{"compound": "RuAg6Ir2", "space_group": "Immm", "method": "SevenNet-l3i5 (machine-learned potential)", "bulk elastic modulus [GPa]": 118}
{"compound": "Sr3AlGaAs4", "space_group": "C2", "method": "PET-OMAD-S+D3(BJ) (machine-learned potential)", "bulk elastic modulus [GPa]": 50}
{"compound": "Fe3Co5Pd2", "space_group": "P3m1", "method": "EAM (force field)", "bulk elastic modulus [GPa]": 160}
{"compound": "ordered InAs0.25Sb0.75", "space_group": "I-42m", "method": "PBEsol", "bulk elastic modulus [GPa]": 46}
{"compound": "LuBiO4", "space_group": "C2/c", "method": "PBEsol", "bulk elastic modulus [GPa]": 144}
{"compound": "Y4Ga2N", "space_group": "I4/mmm", "method": "PBEsol", "bulk elastic modulus [GPa]": 78}
{"compound": "Ti2VSe6", "space_group": "C2/m", "method": "r2SCAN+D3(BJ)", "bulk elastic modulus [GPa]": 37}
{"compound": "HfTaSi", "space_group": "Ima2", "method": "PET-OMat-S (machine-learned potential)", "bulk elastic modulus [GPa]": 171}
{"compound": "WRhPt", "space_group": "I4mm", "method": "PET-OMat-S (machine-learned potential)", "bulk elastic modulus [GPa]": 245}
{"compound": "Pd2Cu2Ag3", "space_group": "Cm", "method": "EAM (force field)", "bulk elastic modulus [GPa]": 137}
{"compound": "CsRb4F5", "space_group": "C2/m", "method": "PET-MAD-S 1.6 (machine-learned potential)", "bulk elastic modulus [GPa]": 29}
{"compound": "SrMg2Rh", "space_group": "R3m", "method": "PBEsol", "bulk elastic modulus [GPa]": 40}
{"compound": "CaMg5Ag2", "space_group": "Immm", "method": "PET-OMat-S (machine-learned potential)", "bulk elastic modulus [GPa]": 37}
{"compound": "LaH2I", "space_group": "R-3m", "method": "SevenNet-0+D3(BJ) (machine-learned potential)", "bulk elastic modulus [GPa]": 24}
{"compound": "GeSi8C", "space_group": "Cm", "method": "MACE-MPA-0 (machine-learned potential)", "bulk elastic modulus [GPa]": 73}
{"compound": "MgZnSc4Se8", "space_group": "F-43m", "method": "PET-MAD-S 1.6 (machine-learned potential)", "bulk elastic modulus [GPa]": 62}
{"compound": "ordered Mg0.5Cd0.5Se", "space_group": "Cm", "method": "MACE-MPA-0 (machine-learned potential)", "bulk elastic modulus [GPa]": 42}
{"compound": "La3Ni2N3P2", "space_group": "I4/mmm", "method": "SevenNet-0 (machine-learned potential)", "bulk elastic modulus [GPa]": 149}
{"compound": "TaNb2VN4", "space_group": "P-6m2", "method": "MACE-MPA-0 (machine-learned potential)", "bulk elastic modulus [GPa]": 340}
{"compound": "ordered In0.4Al0.6P0.4As0.6", "space_group": "C2", "method": "PET-OMAD-S (machine-learned potential)", "bulk elastic modulus [GPa]": 67}
{"compound": "Mg4ZnS3Se2", "space_group": "Cm", "method": "PET-OMAD-S (machine-learned potential)", "bulk elastic modulus [GPa]": 54}
{"compound": "ordered Ba0.5Sr0.5Ir", "space_group": "Pmc21", "method": "PET-OMat-S (machine-learned potential)", "bulk elastic modulus [GPa]": 54}
{"compound": "Sc5AuCu4", "space_group": "P4/mmm", "method": "PBEsol", "bulk elastic modulus [GPa]": 101}
{"compound": "TlAsSe3", "space_group": "P21", "method": "PET-MAD-S 1.6 (machine-learned potential)", "bulk elastic modulus [GPa]": 15}
{"compound": "Sc3GaO", "space_group": "Cmcm", "method": "r2SCAN", "bulk elastic modulus [GPa]": 107}
{"compound": "Zr3S5Te", "space_group": "P31m", "method": "PET-MAD-S 1.6+D3(BJ) (machine-learned potential)", "bulk elastic modulus [GPa]": 29}
{"compound": "Cs2AuH5", "space_group": "I4mm", "method": "SevenNet-l3i5 (machine-learned potential)", "bulk elastic modulus [GPa]": 10}
{"compound": "Pd4Ge", "space_group": "Cmmm", "method": "PET-MAD-S 1.6 (machine-learned potential)", "bulk elastic modulus [GPa]": 148}
{"compound": "Mg3Rh3In", "space_group": "R-3m", "method": "HSE06", "bulk elastic modulus [GPa]": 113}
{"compound": "Pt4Ag", "space_group": "I4/m", "method": "EAM (force field)", "bulk elastic modulus [GPa]": 267}
{"compound": "V11Ir", "space_group": "Immm", "method": "PBEsol", "bulk elastic modulus [GPa]": 218}
{"compound": "Sr4Te3", "space_group": "R-3m", "method": "PET-OMat-S (machine-learned potential)", "bulk elastic modulus [GPa]": 23}